Relaxed structures from a DFT study of OH adsorbed on Al-terminated Ni2Al3(10-11)

They can include metastable forms and reference structures, such as a clean host or a free molecule. Learned potentials proposed many of the starting structures, and made any amorphous part.

A slab (Al60HNi30O), relaxed in rev-vdW-DF2 with the first 50 atoms held:
92
Lattice="11.7163 0 0 -5.5533 10.3166 0 0 0 25" pbc="T T F"
Al 5.361 1.13 6
Al 1.908 3.193 6
Al -1.546 5.256 6
Al 6.716 7.32 6
Al 3.262 9.383 6
Al 2.685 0.572 6.107
Al 8.154 1.882 6.054
Al -0.769 2.635 6.107
Al 4.7 3.946 6.054
Al 7.493 4.698 6.107
Al 1.246 6.009 6.054
Al 4.039 6.762 6.107
Al -2.208 8.072 6.054
Al 0.585 8.825 6.107
Al 6.055 10.136 6.054
Ni 9.837 0.777 7.418
Ni 6.383 2.841 7.418
Ni 2.929 4.904 7.418
Ni -0.524 6.967 7.418
Ni -3.978 9.031 7.418
Ni 7.162 0.221 7.528
Ni 3.708 2.284 7.528
Ni 0.254 4.348 7.528
Ni -3.2 6.411 7.528
Ni 5.063 8.474 7.528
Al 2.598 0.427 8.839
Al -0.856 2.49 8.839
Al 7.407 4.553 8.839
Al 3.953 6.617 8.839
Al 0.499 8.68 8.839
Al 5.391 1.179 8.892
Al 8.184 1.932 8.946
Al 1.937 3.243 8.892
Al 4.73 3.995 8.946
Al -1.517 5.306 8.892
Al 1.276 6.059 8.946
Al 6.746 7.369 8.892
Al -2.178 8.122 8.946
Al 3.292 9.433 8.892
Al 6.085 10.185 8.946
Ni 7.074 0.074 10.257
Ni 3.62 2.138 10.257
Ni 0.166 4.201 10.257
Ni -3.287 6.264 10.257
Ni 4.975 8.328 10.257
Ni 0.945 1.582 10.366
Ni 9.207 3.645 10.366
Ni 5.753 5.708 10.366
Ni 2.299 7.771 10.366
Ni -1.155 9.835 10.366
Al 4.649 3.874 11.645
Al -2.25 7.998 11.636
Al 6.021 10.056 11.637
Al 2.612 0.43 11.714
Al 8.094 1.793 11.655
Al -0.826 2.527 11.73
Al 7.406 4.567 11.707
Al -1.506 5.36 11.725
Al 1.186 5.904 11.68
Al 3.968 6.625 11.71
Al 0.514 8.733 11.742
Al 3.338 9.476 11.734
Al 5.399 1.224 11.785
Al 1.972 3.281 11.782
Al 6.774 7.408 11.779
Ni 2.194 7.621 13.103
Ni 9.878 0.853 13.239
Ni 0.834 1.403 13.223
Ni 9.111 3.469 13.169
Ni 5.633 5.504 13.243
Ni -0.47 7.023 13.175
Ni 6.429 2.918 13.292
Ni 2.947 5.027 13.338
Ni -3.914 9.122 13.291
Ni -1.256 9.614 13.291
Al 2.79 0.768 14.425
Al 4.444 3.544 14.379
Al 7.597 4.805 14.435
Al -1.419 5.174 14.392
Al 4.08 6.904 14.434
Al -2.379 7.691 14.37
Al 3.157 9.419 14.405
Al 5.851 9.824 14.39
Al 5.482 1.004 14.485
Al 8.058 1.702 14.473
Al -0.801 2.602 14.531
Al 1.738 3.303 14.48
Al 6.705 7.301 14.486
Al 1.156 6.002 14.647
Al 0.574 8.675 14.645
O 0.831 7.324 16.024
H 1.521 7.518 16.687

A slab (Al60HNi30O), relaxed in rev-vdW-DF2 with the first 50 atoms held:
92
Lattice="11.7163 0 0 -5.5533 10.3166 0 0 0 25" pbc="T T F"
Al 5.361 1.13 6
Al 1.908 3.193 6
Al -1.546 5.256 6
Al 6.716 7.32 6
Al 3.262 9.383 6
Al 2.685 0.572 6.107
Al 8.154 1.882 6.054
Al -0.769 2.635 6.107
Al 4.7 3.946 6.054
Al 7.493 4.698 6.107
Al 1.246 6.009 6.054
Al 4.039 6.762 6.107
Al -2.208 8.072 6.054
Al 0.585 8.825 6.107
Al 6.055 10.136 6.054
Ni 9.837 0.777 7.418
Ni 6.383 2.841 7.418
Ni 2.929 4.904 7.418
Ni -0.524 6.967 7.418
Ni -3.978 9.031 7.418
Ni 7.162 0.221 7.528
Ni 3.708 2.284 7.528
Ni 0.254 4.348 7.528
Ni -3.2 6.411 7.528
Ni 5.063 8.474 7.528
Al 2.598 0.427 8.839
Al -0.856 2.49 8.839
Al 7.407 4.553 8.839
Al 3.953 6.617 8.839
Al 0.499 8.68 8.839
Al 5.391 1.179 8.892
Al 8.184 1.932 8.946
Al 1.937 3.243 8.892
Al 4.73 3.995 8.946
Al -1.517 5.306 8.892
Al 1.276 6.059 8.946
Al 6.746 7.369 8.892
Al -2.178 8.122 8.946
Al 3.292 9.433 8.892
Al 6.085 10.185 8.946
Ni 7.074 0.074 10.257
Ni 3.62 2.138 10.257
Ni 0.166 4.201 10.257
Ni -3.287 6.264 10.257
Ni 4.975 8.328 10.257
Ni 0.945 1.582 10.366
Ni 9.207 3.645 10.366
Ni 5.753 5.708 10.366
Ni 2.299 7.771 10.366
Ni -1.155 9.835 10.366
Al 8.105 1.807 11.65
Al 4.644 3.851 11.629
Al 1.202 5.923 11.62
Al 2.605 0.443 11.726
Al -0.854 2.51 11.72
Al 7.431 4.585 11.729
Al 3.958 6.64 11.696
Al -2.256 7.982 11.651
Al 0.519 8.709 11.692
Al 6.011 10.039 11.657
Al 5.415 1.214 11.768
Al 1.952 3.275 11.761
Al -1.481 5.345 11.764
Al 6.776 7.392 11.8
Al 3.318 9.48 11.766
Ni 5.634 5.525 13.135
Ni 0.824 1.395 13.21
Ni 2.956 4.97 13.233
Ni -0.434 7.068 13.198
Ni 2.198 7.583 13.186
Ni -1.259 9.655 13.189
Ni 9.892 0.857 13.285
Ni 6.419 2.909 13.273
Ni 9.069 3.474 13.275
Ni -3.929 9.071 13.315
Al 7.963 1.557 14.418
Al 4.537 3.713 14.408
Al 1.058 5.71 14.383
Al 4.053 6.765 14.449
Al -2.293 7.826 14.441
Al 0.647 8.912 14.438
Al 2.704 0.6 14.488
Al 5.308 1.123 14.469
Al -0.724 2.736 14.477
Al 1.915 3.155 14.464
Al 7.424 4.687 14.521
Al -1.577 5.294 14.467
Al 3.286 9.327 14.471
Al 5.913 9.873 14.454
Al 6.646 7.278 14.558
O 7.106 5.934 15.905
H 7.913 6.139 16.424

A slab (Al60HNi30O), relaxed in rev-vdW-DF2 with the first 50 atoms held:
92
Lattice="11.7163 0 0 -5.5533 10.3166 0 0 0 25" pbc="T T F"
Al 5.361 1.13 6
Al 1.908 3.193 6
Al -1.546 5.256 6
Al 6.716 7.32 6
Al 3.262 9.383 6
Al 2.685 0.572 6.107
Al 8.154 1.882 6.054
Al -0.769 2.635 6.107
Al 4.7 3.946 6.054
Al 7.493 4.698 6.107
Al 1.246 6.009 6.054
Al 4.039 6.762 6.107
Al -2.208 8.072 6.054
Al 0.585 8.825 6.107
Al 6.055 10.136 6.054
Ni 9.837 0.777 7.418
Ni 6.383 2.841 7.418
Ni 2.929 4.904 7.418
Ni -0.524 6.967 7.418
Ni -3.978 9.031 7.418
Ni 7.162 0.221 7.528
Ni 3.708 2.284 7.528
Ni 0.254 4.348 7.528
Ni -3.2 6.411 7.528
Ni 5.063 8.474 7.528
Al 2.598 0.427 8.839
Al -0.856 2.49 8.839
Al 7.407 4.553 8.839
Al 3.953 6.617 8.839
Al 0.499 8.68 8.839
Al 5.391 1.179 8.892
Al 8.184 1.932 8.946
Al 1.937 3.243 8.892
Al 4.73 3.995 8.946
Al -1.517 5.306 8.892
Al 1.276 6.059 8.946
Al 6.746 7.369 8.892
Al -2.178 8.122 8.946
Al 3.292 9.433 8.892
Al 6.085 10.185 8.946
Ni 7.074 0.074 10.257
Ni 3.62 2.138 10.257
Ni 0.166 4.201 10.257
Ni -3.287 6.264 10.257
Ni 4.975 8.328 10.257
Ni 0.945 1.582 10.366
Ni 9.207 3.645 10.366
Ni 5.753 5.708 10.366
Ni 2.299 7.771 10.366
Ni -1.155 9.835 10.366
Al 4.645 3.874 11.636
Al 1.192 5.931 11.638
Al -2.25 7.987 11.638
Al 6.018 10.053 11.636
Al 2.617 0.444 11.719
Al 5.407 1.238 11.745
Al 8.102 1.794 11.653
Al -0.839 2.511 11.71
Al 7.417 4.578 11.71
Al 3.959 6.641 11.719
Al 3.335 9.475 11.745
Al 1.957 3.283 11.774
Al -1.495 5.342 11.754
Al 6.772 7.406 11.774
Al 0.532 8.736 11.765
Ni 9.886 0.866 13.249
Ni 0.839 1.383 13.219
Ni 6.438 2.925 13.25
Ni 9.097 3.46 13.205
Ni 5.629 5.521 13.219
Ni -0.487 7.03 13.218
Ni 2.157 7.592 13.229
Ni -1.245 9.624 13.23
Ni 2.98 4.983 13.277
Ni -3.933 9.112 13.277
Al 5.434 1.055 14.418
Al 4.525 3.612 14.397
Al 1.069 5.722 14.411
Al -2.377 7.779 14.411
Al 3.162 9.411 14.417
Al 5.845 9.823 14.397
Al 2.767 0.643 14.461
Al 8.017 1.651 14.461
Al -0.729 2.697 14.464
Al 1.893 3.168 14.481
Al 7.529 4.763 14.464
Al -1.557 5.237 14.452
Al 4.063 6.867 14.461
Al 6.7 7.295 14.481
Al 0.504 8.688 14.713
O 0.242 8.244 16.394
H 0.575 8.794 17.118
